{"formula": "YPt2Al", "sg": "P63/mmc", "xc": "r²SCAN", "mass density [g/cc]": 11.27, "ΔE vs. competing phases [meV/atom]": 18, "crystal binding energy relative to isolated atoms [eV per atom]": 6.03, "N(EF) [per eV per atom]": 0.49}
{"formula": "LaCu2", "sg": "P6/mmm", "xc": "r²SCAN", "mass density [g/cc]": 7.13, "crystal binding energy relative to isolated atoms [eV per atom]": 4.10, "N(EF) [per eV per atom]": 0.578}
{"formula": "NiVTe₂", "sg": "P-3m1", "xc": "r²SCAN", "mass density [g/cc]": 7.13, "ΔE vs. competing phases [meV/atom]": 115, "crystal binding energy relative to isolated atoms [eV per atom]": 3.78, "N(EF) [per eV per atom]": 0.50}
{"formula": "Sc₆GeTe₅", "sg": "C2/m", "xc": "r²SCAN", "mass density [g/cc]": 5.45, "ΔE vs. competing phases [meV/atom]": 14, "crystal binding energy relative to isolated atoms [eV per atom]": 4.57, "N(EF) [per eV per atom]": 0.64}
{"formula": "Hg3Cd8RuSe12", "sg": "P1", "xc": "r²SCAN+rVV10", "mass density [g/cc]": 6.32, "crystal binding energy relative to isolated atoms [eV per atom]": 2.63}
{"formula": "Ba₃AlP₃", "sg": "Cmce", "xc": "r²SCAN+rVV10", "mass density [g/cc]": 4.17, "ΔE vs. competing phases [meV/atom]": -35, "crystal binding energy relative to isolated atoms [eV per atom]": 4.26}
{"formula": "CsPrZnTe₃", "sg": "Cmcm", "xc": "r²SCAN", "mass density [g/cc]": 5.13, "ΔE vs. competing phases [meV/atom]": -5, "experimental value": "density = 5.379 g/cm³ (orthorhombic, 153 K, calculated from X-ray cell)"}
{"formula": "Mg₆GaSn₂", "sg": "Immm", "xc": "OFR2", "mass density [g/cc]": 3.47, "N(EF) [per eV per atom]": 0.30}